Task: estimate the r²SCAN+U result for F₈K₃Li₂V in No. 164.
Answer: hole mass (in the ab plane) 16 m_e

Q: What does r²SCAN+rVV10 give for Br₆CsNaRu in No. 5?
A: The hole mass (along a) is 3.3 m_e.